First-principles data

When LiAg4Fe3F14 (space group No. 166) is calculated with r²SCAN, the G is 24 GPa and the Young's modulus E is 64 GPa.